Simulation summary

r2SCAN predicts that URhGe (Pnma) has a U-projected spin moment magnitude from a calculation with spin-orbit coupling of 1.88 μ_B and a Rh-projected spin moment magnitude from a calculation with spin-orbit coupling of 0.12 μ_B. r2SCAN+U+rVV10 gives MnPbKCl5 (C2/c, no. 15) a Mn-projected spin moment magnitude from a calculation with spin-orbit coupling of 4.33 μ_B. r2SCAN gives PtKTeO6 (P312, no. 149) a Pt-projected spin moment magnitude from a calculation with spin-orbit coupling of 0.28 μ_B and a net spin moment μS from a spin-orbit calculation of 0.92 μB per formula unit. r2SCAN+rVV10 predicts that Rb2BaPaSe4 (P2/m) has a Pa-projected spin moment magnitude from a calculation with spin-orbit coupling of 0.90 μ_B. r2SCAN+rVV10 gives C12H12Br6N6Re (P-1, no. 2) a Re-projected spin moment magnitude from a calculation with spin-orbit coupling of 1.92 μ_B. r2SCAN+U gives Fr2Np3O14Te2 (P-1, no. 2) a Np-projected spin moment magnitude from a calculation with spin-orbit coupling of 0.75 μ_B. r2SCAN predicts that CaCuPuS3 (Cmcm) has a Pu-projected spin moment magnitude from a calculation with spin-orbit coupling of 4.51 μ_B and a net spin moment μS from a spin-orbit calculation of 4.84 μB per formula unit. r2SCAN+U predicts that Pu3FeBa4O12 (P-1, no. 2) has a Fe-projected spin moment magnitude from a calculation with spin-orbit coupling of 4.01 μ_B and a net spin moment μS from a spin-orbit calculation of 7.84 μB per formula unit. r2SCAN predicts that RhBiCaO6 (P-31c, no. 163) has a Rh-projected spin moment magnitude from a calculation with spin-orbit coupling of 0.86 μ_B. r2SCAN predicts that GaIrMnTi (I-4m2, no. 119) has a Mn-projected spin moment magnitude from a calculation with spin-orbit coupling of 3.70 μ_B. r2SCAN predicts that TiHfGe (I4/mmm, no. 139) has a Ti-projected spin moment magnitude from a calculation with spin-orbit coupling of 0.67 μ_B. r2SCAN gives SnCo2Y6 (Immm, no. 71) a Co-projected spin moment magnitude from a calculation with spin-orbit coupling of 1.08 μ_B and a net spin moment μS from a spin-orbit calculation of 0.22 μB per formula unit. r2SCAN gives CeAcSbO2 (I4mm) a Ce-projected spin moment magnitude from a calculation with spin-orbit coupling of 0.62 μ_B. r2SCAN predicts that GaMnTl2O6 (P1, no. 1) has a Mn-projected spin moment magnitude from a calculation with spin-orbit coupling of 3.23 μ_B. r2SCAN+rVV10 gives OsAg2CsBr8 (P-1, no. 2) an Os-projected spin moment magnitude from a calculation with spin-orbit coupling of 1.25 μ_B. r2SCAN+rVV10 predicts that ZrNp2Cs3Se6 (C2/m, no. 12) has a Np-projected spin moment magnitude from a calculation with spin-orbit coupling of 3.61 μ_B and a Zr-projected spin moment magnitude from a calculation with spin-orbit coupling of 0.41 μ_B. r2SCAN gives Ir5Ti2MgB2 (P4/mbm, no. 127) a Ti-projected spin moment magnitude from a calculation with spin-orbit coupling of 0.36 μ_B. r2SCAN+U+rVV10 predicts that SnMn5Br12 (C2/m, no. 12) has a Mn-projected spin moment magnitude from a calculation with spin-orbit coupling of 4.57 μ_B and a net spin moment μS from a spin-orbit calculation of 5.00 μB per formula unit. r2SCAN predicts that CuHgPdO4 (Imma) has a Cu-projected spin moment magnitude from a calculation with spin-orbit coupling of 0.62 μ_B. r2SCAN gives MnCrYbP2 (I-4m2, no. 119) an Yb-projected spin moment magnitude from a calculation with spin-orbit coupling of 0.15 μ_B, a Cr-projected spin moment magnitude from a calculation with spin-orbit coupling of 2.63 μ_B, a Mn-projected spin moment magnitude from a calculation with spin-orbit coupling of 3.34 μ_B and a net spin moment μS from a spin-orbit calculation of 0.81 μB per formula unit. r2SCAN+U+rVV10 predicts that FrNaFe2Cl8 (C2/m) has a Fe-projected spin moment magnitude from a calculation with spin-orbit coupling of 3.90 μ_B and a Cl-projected spin moment magnitude from a calculation with spin-orbit coupling of 0.14 μ_B. r2SCAN+U predicts that YbCu3Fe4O12 (Im-3) has an Yb-projected spin moment magnitude from a calculation with spin-orbit coupling of 0.76 μ_B and a Fe-projected spin moment magnitude from a calculation with spin-orbit coupling of 3.89 μ_B. r2SCAN predicts that PuTlO3 (Fd-3m, no. 227) has a Pu-projected spin moment magnitude from a calculation with spin-orbit coupling of 2.69 μ_B and a net spin moment μS from a spin-orbit calculation of 2.85 μB per formula unit. r2SCAN+U predicts that AmCr4La3O12 (Pm, no. 6) has a Cr-projected spin moment magnitude from a calculation with spin-orbit coupling of 2.36 μ_B, an Am-projected spin moment magnitude from a calculation with spin-orbit coupling of 5.27 μ_B and a net spin moment μS from a spin-orbit calculation of 5.83 μB per formula unit. r2SCAN gives NpLuO4 (P4/mmm, no. 123) a Np-projected spin moment magnitude from a calculation with spin-orbit coupling of 1.79 μ_B and a net spin moment μS from a spin-orbit calculation of 1.89 μB per formula unit. r2SCAN+rVV10 predicts that Pa2SrSe5 (I4/mcm, no. 140) has a Pa-projected spin moment magnitude from a calculation with spin-orbit coupling of 0.75 μ_B and a net spin moment μS from a spin-orbit calculation of 1.86 μB per formula unit. r2SCAN+U predicts that Nb2UO7 (Cmcm, no. 63) has a U-projected spin moment magnitude from a calculation with spin-orbit coupling of 1.53 μ_B and a net spin moment μS from a spin-orbit calculation of 1.87 μB per formula unit. r2SCAN predicts that Pa2LiNa3S6 (C2/m, no. 12) has a Pa-projected spin moment magnitude from a calculation with spin-orbit coupling of 0.84 μ_B. r2SCAN+U predicts that NbTaCrO6 (P42nm, no. 102) has a Cr-projected spin moment magnitude from a calculation with spin-orbit coupling of 2.51 μ_B and a Nb-projected spin moment magnitude from a calculation with spin-orbit coupling of 0.37 μ_B. r2SCAN+U+rVV10 predicts that PuMn2CsCl8 (R-3, no. 148) has a Mn-projected spin moment magnitude from a calculation with spin-orbit coupling of 4.26 μ_B and a Pu-projected spin moment magnitude from a calculation with spin-orbit coupling of 4.56 μ_B. r2SCAN gives Ga3Ir4Cr (P4/mmm, no. 123) a Cr-projected spin moment magnitude from a calculation with spin-orbit coupling of 2.82 μ_B. r2SCAN+rVV10 gives FrAmPo2 (R-3m) an Am-projected spin moment magnitude from a calculation with spin-orbit coupling of 6.17 μ_B and a Po-projected spin moment magnitude from a calculation with spin-orbit coupling of 0.11 μ_B.